At the r2SCAN level, Mn substituting for Sc at the coincidence interface of Al3Sc(111) with Si-terminated 3C-SiC(111) (most stable site, one solute atom per 1.16 nm², matched at 4:13 surface cells, rotated by 13.9°, SiC strained by 4.1% and 4.1%) (remark: an idealized interface, with no sites tried inside the SiC) shows a shortest Mn–Si interatomic distance involving the solute of 2.58 Å, a shortest Mn–Al interatomic distance involving the solute of 2.66 Å, a Mn solute charge from Bader analysis of -0.31 e, a Hirshfeld-partitioned magnetic moment of solute Mn of 2.93 μB and a Voronoi cell volume of the Mn solute of 15.3 Å³.